Simulation summary

Mo5RuAl2 (P-4m2), +1.6% biaxial strain in the (110) plane, other dimensions held
functional: SevenNet-0 (machine-learned potential)
strain energy per atom: 12.13 meV atom⁻¹
average in-plane stress (tensile positive): 7.604 GPa

PbB₂GeO₆ (#148), biaxial ε∥ = -3%, (0001) plane
functional: PBE
strain energy per atom: 16.59 meV atom⁻¹
average in-plane stress (tensile positive): -7.629 GPa

body-centered tetragonal zinc oxide, biaxial ε∥ = +2%, (001) plane
functional: PET-MAD-S 1.6 (machine-learned potential)
strain energy per atom: 4.250 meV atom⁻¹
average in-plane stress (tensile positive): 2.828 GPa

Ta6C2N (P312), -1.5% biaxial strain in the (0001) plane
functional: MACE-MPA-0 (machine-learned potential)
strain energy per atom: 8.543 meV atom⁻¹
average in-plane stress (tensile positive): -6.692 GPa

SnSi₃C₄ (#38), ε = +4.5% along [001], all other strain components zero
functional: GFN1-xTB (tight binding)
strain energy per atom: 20.88 meV atom⁻¹
stress along the uniaxial loading direction (positive for tension): 12.45 GPa

lead(II) oxide (PbO), two-dimensional (2D) nanosheet, in-plane uniaxial ε = +3%, ⊥ shortest lattice translation, other dimensions kept constant
functional: PET-OMat-S (machine-learned potential)
strain energy per atom: 3.529 meV atom⁻¹
in-plane uniaxial stress (+ tensile, − compressive): 0.860 N/m

Bi₂TiZn (#156), (0001) biaxial strain, ε∥ = +2.4%, ε⊥ = 0
functional: PBE
strain energy per atom: 6.308 meV atom⁻¹
average in-plane stress (tensile positive): 1.548 GPa

monoclinic zirconia (#14), strained +3.6% in shear between [010] and [001]
functional: rigid-ion Morse (force field)
strain energy per atom: 7.203 meV atom⁻¹
shear stress: 5.419 GPa